Simulation summary

vdW-DF predicts that Rh₃Ni₂Cu in #156 (remark: doubtful: it includes the strain energy of another functional's geometry) has a ΔEf of 0.1 eV per atom.